First-principles data

Formula & Symmetry & Case & Method & Remark & Result \\
\hline
YZrBi & P4/nmm & - & r2SCAN+rVV10 & - & density of states within about 0.2 eV of the Fermi level 0.801 states/eV per atom \\
SnSi$_7$ & P3m1 & -0.8% [1$\bar{1}$00] uniaxial strain & PBEsol & - & density of states within about 0.2 eV of the Fermi level 0.110 states/eV per atom; energy relative to the unstrained cell 0.368 meV/atom; uniaxial stress, positive in tension -0.782 GPa \\
Mg2Hf2AsP3 & Pm & at 3 GPa & MN12-L & - & density of states within about 0.2 eV of the Fermi level 0.118 states/eV per atom \\
Ti$_3$Co & Immm & - & HSE06 & - & density of states within about 0.2 eV of the Fermi level 0.777 states/eV per atom; mean Fermi velocity 3.360 10⁵ m/s \\
Sc$_6$Ga$_2$C & Fm$\bar{3}$m & at the lattice parameters of Sc$_6$Ga$_2$O & r2SCAN & doubtful: the average over energy may be far from the value at the Fermi level itself, and can even change the other way & density of states within about 0.2 eV of the Fermi level 0.816 states/eV per atom \\
tetragonal SrCuO$_2$ & - & -0.8% (001) biaxial strain & optPBE-vdW & - & density of states within about 0.2 eV of the Fermi level 0.184 states/eV per atom; mean Fermi velocity 6.638 10⁵ m/s; energy relative to the unstrained cell 1.976 meV/atom; mean in-plane stress, positive in tension -2.708 GPa \\
FeNi2Ge & Fm-3m & - & rMGGAC & - & density of states within about 0.2 eV of the Fermi level 0.602 states/eV per atom; mean Fermi velocity 4.253 10⁵ m/s; spin polarisation near the Fermi level -40.80 %; largest spin moment on one atom 3.191 μB \\
TiSnPtTe$_6$ & P3m1 & - & optB88-vdW & - & density of states within about 0.2 eV of the Fermi level 0.628 states/eV per atom \\
Hf$_2$TiN$_2$ & R$\bar{3}$m & +3.38% [0001]/[1$\bar{1}$00] shear strain & HSE06 & doubtful: the average over energy may be far from the value at the Fermi level itself, and can even change the other way & density of states within about 0.2 eV of the Fermi level 0.277 states/eV per atom \\
MgPt$_2$Al & I4/mmm & - & vdW-DF3-opt1 & - & density of states within about 0.2 eV of the Fermi level 0.269 states/eV per atom; mean Fermi velocity 9.066 10⁵ m/s \\
TaAl & P4/nmm & on the lattice of WAl & BLYP & - & density of states within about 0.2 eV of the Fermi level 0.745 states/eV per atom; mean Fermi velocity 4.402 10⁵ m/s \\
Y$_2$ZrN$_3$ & P$\bar{3}$m1 & - & r2SCAN+SOC & - & density of states within about 0.2 eV of the Fermi level 0.184 states/eV per atom \\